Calculated properties

| Compound | Symmetry | Method | Result |
|---|---|---|---|
| ordered InAs0.6P0.4 | C2 | r²SCAN+rVV10 | average volume per atom 27.0 Å³ per atom |
| CdSiSb2 | I-42d | r²SCAN | modulus of elasticity in shear 26 GPa; tensile modulus 67 GPa |